monoclinic ZrO$_{2}$ (space group P2$_{1}$/c), calcium-vacancy pair (Ca$_{Zr}$–V$_{O}$), charge +1, spin 1/2, on the O site with 3 Zr at a mean 2.09 Å, about C1 symmetry, nucleus: Ca with 6 O at 2.21 to 2.33 Å, part of the defect, 2.27 Å from the atom with the most spin / HSE06 (remark: this charge is never the stable one; the isotropic part lacks core polarization) / isotropic ⁴³Ca hyperfine coupling a 2.04 MHz / axial ⁴³Ca hyperfine coupling b (A∥ = a + 2b) -0.67 MHz
alpha-Al2O3 (space group R-3c), Ca on Al's site, charge +1, spin 1, about C1 symmetry, nucleus: Ca with 6 O at 2.08 to 2.29 Å, part of the defect, 4.08 Å from the atom with the most spin / DD-PBE0 on HSE06 geometries (remark: the isotropic part lacks core polarization) / isotropic ⁴³Ca hyperfine coupling a -12.4 MHz / axial ⁴³Ca hyperfine coupling b (A∥ = a + 2b) 1.68 MHz
monoclinic HfO$_{2}$, calcium-titanium pair (Ca$_{Hf}$–Ti$_{Hf}$), charge -1, spin 1/2, about C1 symmetry, nucleus: Ca with 7 O at 2.19 to 2.53 Å, part of the defect, 4.51 Å from the atom with the most spin / HSE06 (remark: this charge is never the stable one; the isotropic part lacks core polarization) / isotropic ⁴³Ca hyperfine coupling a -3.68 MHz / axial ⁴³Ca hyperfine coupling b (A∥ = a + 2b) -0.88 MHz
monoclinic Ga$_{2}$O$_{3}$, calcium replacing gallium (Ca$_{Ga}$), charge +1, spin 1, on the Ga site with 6 O at a mean 2.00 Å, about C1 symmetry, nucleus: Ca with 6 O at 2.16 to 2.31 Å, part of the defect, 2.31 Å from the atom with the most spin / r2SCAN on HSE06 geometries (remark: the isotropic part lacks core polarization) / isotropic ⁴³Ca hyperfine coupling a 1.99 MHz / axial ⁴³Ca hyperfine coupling b (A∥ = a + 2b) -0.26 MHz